First-principles data

Calculations on CaPo (space group Fm-3m) with r2SCAN yield a r2SCAN Boltzmann-transport lattice thermal conductivity κl along the best-conducting direction at 300 K of 8.04 W m-1 K-1 and a proportion of κ_lat remaining with grain-boundary scattering in 50 nm grains at 300 K (r²SCAN meta-GGA) of 41.9 %.

Calculations on BeZn3S4 (space group I-42m) (temperature: 300) with r2SCAN+rVV10 yield a r2SCAN Boltzmann-transport lattice thermal conductivity κl along the best-conducting direction at 300 K of 19.82 W m-1 K-1, an average lattice thermal conductivity κL at 300 K without isotope scattering (Boltzmann transport equation, r2SCAN) of 20.74 W m-1 K-1, a 4-phonon to total scattering rate ratio for heat-carrying modes (phonon BTE, r2SCAN, 300 K) of 9.4 %, a mean free path above which phonons carry half of the heat at 300 K (Boltzmann transport, r²SCAN) of 264.3 nm, a lattice thermal conductivity κa at 300 K from r2SCAN BTE calculations of 19.30 W m-1 K-1 and a BTE-calculated b-direction phonon thermal conductivity κph at 300 K in r2SCAN of 19.30 W m-1 K-1.

Calculations on Mg4Te3S (space group P-4m2) with r2SCAN+rVV10 yield a r2SCAN Boltzmann-transport lattice thermal conductivity κl along the best-conducting direction at 300 K of 8.75 W m-1 K-1.

Calculations on ULu2O6 (space group P2/c) (temperature: 300) with r2SCAN yield a r2SCAN Boltzmann-transport lattice thermal conductivity κl along the best-conducting direction at 300 K of 4.88 W m-1 K-1, an average lattice thermal conductivity κL at 300 K without isotope scattering (Boltzmann transport equation, r2SCAN) of 4.10 W m-1 K-1, a 4-phonon to total scattering rate ratio for heat-carrying modes (phonon BTE, r2SCAN, 300 K) of 6.5 %, a mean free path above which phonons carry half of the heat at 300 K (Boltzmann transport, r²SCAN) of 13.8 nm, a lattice thermal conductivity κa at 300 K from r2SCAN BTE calculations of 3.81 W m-1 K-1 and a BTE-calculated b-direction phonon thermal conductivity κph at 300 K in r2SCAN of 4.88 W m-1 K-1.

With r2SCAN, we obtain for Zr3SnO8 (space group P2) (temperature: 300) a r2SCAN Boltzmann-transport lattice thermal conductivity κl along the best-conducting direction at 300 K of 9.10 W m-1 K-1, an average lattice thermal conductivity κL at 300 K without isotope scattering (Boltzmann transport equation, r2SCAN) of 7.63 W m-1 K-1, a 4-phonon to total scattering rate ratio for heat-carrying modes (phonon BTE, r2SCAN, 300 K) of 3.1 %, a mean free path above which phonons carry half of the heat at 300 K (Boltzmann transport, r²SCAN) of 26.2 nm, a lattice thermal conductivity κa at 300 K from r2SCAN BTE calculations of 9.05 W m-1 K-1 and a BTE-calculated b-direction phonon thermal conductivity κph at 300 K in r2SCAN of 5.57 W m-1 K-1.

With r2SCAN+rVV10, we obtain for CuYTe2 (space group P3m1) (temperature: 300) a r2SCAN Boltzmann-transport lattice thermal conductivity κl along the best-conducting direction at 300 K of 4.59 W m-1 K-1, an average lattice thermal conductivity κL at 300 K without isotope scattering (Boltzmann transport equation, r2SCAN) of 4.18 W m-1 K-1, a 4-phonon to total scattering rate ratio for heat-carrying modes (phonon BTE, r2SCAN, 300 K) of 10.6 %, a mean free path above which phonons carry half of the heat at 300 K (Boltzmann transport, r²SCAN) of 54.0 nm, a lattice thermal conductivity κa at 300 K from r2SCAN BTE calculations of 4.59 W m-1 K-1 and a BTE-calculated b-direction phonon thermal conductivity κph at 300 K in r2SCAN of 4.59 W m-1 K-1.

With r2SCAN, we obtain for VLi3S4 (space group P-43m) a r2SCAN Boltzmann-transport lattice thermal conductivity κl along the best-conducting direction at 300 K of 2.53 W m-1 K-1.

With r2SCAN, we obtain for CsLaS2 (space group R-3m) a r2SCAN Boltzmann-transport lattice thermal conductivity κl along the best-conducting direction at 300 K of 3.16 W m-1 K-1.

Calculations on Cd6GeO8 (space group Fm-3m) with r2SCAN yield a r2SCAN Boltzmann-transport lattice thermal conductivity κl along the best-conducting direction at 300 K of 5.01 W m-1 K-1.

With r2SCAN, we obtain for BaSb2O6 (space group P-31m) a r2SCAN Boltzmann-transport lattice thermal conductivity κl along the best-conducting direction at 300 K of 10.53 W m-1 K-1.

With r2SCAN, we obtain for AlSr2BaO4F (space group I4/mcm) a r2SCAN Boltzmann-transport lattice thermal conductivity κl along the best-conducting direction at 300 K of 3.51 W m-1 K-1, an average lattice thermal conductivity κL at 300 K without isotope scattering (Boltzmann transport equation, r2SCAN) of 3.46 W m-1 K-1, a 4-phonon to total scattering rate ratio for heat-carrying modes (phonon BTE, r2SCAN, 300 K) of 9.0 %, a mean free path above which phonons carry half of the heat at 300 K (Boltzmann transport, r²SCAN) of 15.4 nm, a lattice thermal conductivity κa at 300 K from r2SCAN BTE calculations of 3.42 W m-1 K-1 and a BTE-calculated b-direction phonon thermal conductivity κph at 300 K in r2SCAN of 3.42 W m-1 K-1.

Calculations on double perovskite WCa3O6 with r2SCAN yield a r2SCAN Boltzmann-transport lattice thermal conductivity κl along the best-conducting direction at 300 K of 2.72 W m-1 K-1.

Calculations on InSc3S6 (space group I41/amd) (temperature: 300, grain: 50) with r2SCAN yield a r2SCAN Boltzmann-transport lattice thermal conductivity κl along the best-conducting direction at 300 K of 6.33 W m-1 K-1, an average lattice thermal conductivity κL at 300 K without isotope scattering (Boltzmann transport equation, r2SCAN) of 6.12 W m-1 K-1, a 4-phonon to total scattering rate ratio for heat-carrying modes (phonon BTE, r2SCAN, 300 K) of 5.0 %, a mean free path above which phonons carry half of the heat at 300 K (Boltzmann transport, r²SCAN) of 129.6 nm, a lattice thermal conductivity κa at 300 K from r2SCAN BTE calculations of 6.33 W m-1 K-1 and a BTE-calculated b-direction phonon thermal conductivity κph at 300 K in r2SCAN of 6.33 W m-1 K-1.

With r2SCAN+rVV10, we obtain for In2AgPS2 (space group I-4m2) a r2SCAN Boltzmann-transport lattice thermal conductivity κl along the best-conducting direction at 300 K of 1.97 W m-1 K-1.

Calculations on AgZnGaS3 (space group I-42d) (temperature: 300) with r2SCAN yield a r2SCAN Boltzmann-transport lattice thermal conductivity κl along the best-conducting direction at 300 K of 2.12 W m-1 K-1, an average lattice thermal conductivity κL at 300 K without isotope scattering (Boltzmann transport equation, r2SCAN) of 2.12 W m-1 K-1, a 4-phonon to total scattering rate ratio for heat-carrying modes (phonon BTE, r2SCAN, 300 K) of 20.8 %, a mean free path above which phonons carry half of the heat at 300 K (Boltzmann transport, r²SCAN) of 58.6 nm, a lattice thermal conductivity κa at 300 K from r2SCAN BTE calculations of 2.12 W m-1 K-1 and a BTE-calculated b-direction phonon thermal conductivity κph at 300 K in r2SCAN of 2.12 W m-1 K-1.

With r2SCAN, we obtain for Mg2Te3O8 (space group C2/c) a r2SCAN Boltzmann-transport lattice thermal conductivity κl along the best-conducting direction at 300 K of 3.97 W m-1 K-1.

With r2SCAN+rVV10, we obtain for Cd2ZnSe2S (space group Imm2) (temperature: 300) a r2SCAN Boltzmann-transport lattice thermal conductivity κl along the best-conducting direction at 300 K of 6.14 W m-1 K-1, an average lattice thermal conductivity κL at 300 K without isotope scattering (Boltzmann transport equation, r2SCAN) of 5.83 W m-1 K-1, a 4-phonon to total scattering rate ratio for heat-carrying modes (phonon BTE, r2SCAN, 300 K) of 25.0 %, a mean free path above which phonons carry half of the heat at 300 K (Boltzmann transport, r²SCAN) of 155.2 nm, a lattice thermal conductivity κa at 300 K from r2SCAN BTE calculations of 6.14 W m-1 K-1 and a BTE-calculated b-direction phonon thermal conductivity κph at 300 K in r2SCAN of 5.28 W m-1 K-1.

With r2SCAN, we obtain for Sc2SeS2 (space group Immm) a r2SCAN Boltzmann-transport lattice thermal conductivity κl along the best-conducting direction at 300 K of 12.58 W m-1 K-1.

Calculations on spinel MgY2Te4 with r2SCAN yield a r2SCAN Boltzmann-transport lattice thermal conductivity κl along the best-conducting direction at 300 K of 3.85 W m-1 K-1.

With r2SCAN, we obtain for chalcopyrite BeGeAs2 a r2SCAN Boltzmann-transport lattice thermal conductivity κl along the best-conducting direction at 300 K of 46.39 W m-1 K-1.

Calculations on chalcopyrite AlLiTe2 with r2SCAN yield a r2SCAN Boltzmann-transport lattice thermal conductivity κl along the best-conducting direction at 300 K of 8.59 W m-1 K-1.

Calculations on Ca2SrO3 (space group P-3m1) with r2SCAN yield a r2SCAN Boltzmann-transport lattice thermal conductivity κl along the best-conducting direction at 300 K of 9.51 W m-1 K-1.

With r2SCAN, we obtain for Al2MgGeN4 (space group I-42m) a r2SCAN Boltzmann-transport lattice thermal conductivity κl along the best-conducting direction at 300 K of 93.57 W m-1 K-1.

With r2SCAN, we obtain for LiBaSb (space group P63/mmc) a r2SCAN Boltzmann-transport lattice thermal conductivity κl along the best-conducting direction at 300 K of 3.67 W m-1 K-1.

Calculations on Zn2Sn2Sb3As (space group C2) with r2SCAN+rVV10 yield a r2SCAN Boltzmann-transport lattice thermal conductivity κl along the best-conducting direction at 300 K of 11.06 W m-1 K-1 and a κL enhancement of the isotopically pure crystal over natural abundance at 300 K in r2SCAN with van der Waals interactions of 1.85 %.

Calculations on AlHg2CuTe4 (space group I-4) (temperature: 300) with r2SCAN+rVV10 yield a r2SCAN Boltzmann-transport lattice thermal conductivity κl along the best-conducting direction at 300 K of 1.25 W m-1 K-1, an average lattice thermal conductivity κL at 300 K without isotope scattering (Boltzmann transport equation, r2SCAN) of 1.18 W m-1 K-1, a 4-phonon to total scattering rate ratio for heat-carrying modes (phonon BTE, r2SCAN, 300 K) of 30.0 %, a mean free path above which phonons carry half of the heat at 300 K (Boltzmann transport, r²SCAN) of 93.5 nm, a lattice thermal conductivity κa at 300 K from r2SCAN BTE calculations of 1.14 W m-1 K-1 and a BTE-calculated b-direction phonon thermal conductivity κph at 300 K in r2SCAN of 1.14 W m-1 K-1.

With r2SCAN+rVV10, we obtain for arsenopyrite-type RuSbTe (space group P21/c) a r2SCAN Boltzmann-transport lattice thermal conductivity κl along the best-conducting direction at 300 K of 19.82 W m-1 K-1.

Calculations on GaZn2AgSe4 (space group I-42m) with r2SCAN yield a r2SCAN Boltzmann-transport lattice thermal conductivity κl along the best-conducting direction at 300 K of 3.00 W m-1 K-1.

Calculations on akimotoite (MgSiO3) (space group R-3) with r2SCAN yield a r2SCAN Boltzmann-transport lattice thermal conductivity κl along the best-conducting direction at 300 K of 28.09 W m-1 K-1.

Calculations on Zn2Si2SbAs3 (space group C2) with r2SCAN yield a r2SCAN Boltzmann-transport lattice thermal conductivity κl along the best-conducting direction at 300 K of 17.41 W m-1 K-1.

With r2SCAN, we obtain for TiGeO4 (space group Cmmm) a r2SCAN Boltzmann-transport lattice thermal conductivity κl along the best-conducting direction at 300 K of 27.62 W m-1 K-1.

Calculations on half-Heusler BiRhZr with r2SCAN yield a r2SCAN Boltzmann-transport lattice thermal conductivity κl along the best-conducting direction at 300 K of 12.85 W m-1 K-1 and a lattice thermal conductivity enhancement on isotopic purification at 300 K (r2SCAN) of 1.02 %.